{"formula": "tetragonal NbP(103) on a hexagonal Mg(0001) substrate", "xc": "r2SCAN+rVV10", "work of separation per unit area [J/m2]": 1.72, "shortest nearest-neighbour distance across the interface [Å]": 2.45, "ΔΦ (NbP relative to Mg) [eV]": 1.11}
{"formula": "monoclinic HfO2(10-1) with a trigonal Se(10-10) overlayer", "xc": "r2SCAN+rVV10 with HSE06 band edges", "valence band offset of Se with respect to HfO2 [eV]": 2.05, "conduction band offset of Se with respect to HfO2 [eV]": -2.04}
{"formula": "β-Al1.25In0.25Ga0.5O3–β-AlInxGa1−xO3 (x = 0.5) heterointerface, (001) orientation, at the in-plane lattice constant of β-Al1.25In0.25Ga0.5O3", "xc": "a dielectric-dependent hybrid + SOC", "remark": "this method failed a lab check: barrier for holes", "valence band offset of β-Al1.25In0.25Ga0.5O3 with respect to β-AlIn0.5Ga0.5O3 [eV]": -0.339}
{"formula": "HfZn5 intermetallic", "sg": "F-43m", "xc": "r²SCAN", "mass density [g/cm³]": 9.05, "decomposition energy ΔE_d (compound minus competing phases) [meV atom⁻¹]": 209, "E_coh per atom [eV/atom]": 2.27, "total density of states (TDOS) at E_F [per eV per atom]": 0.38}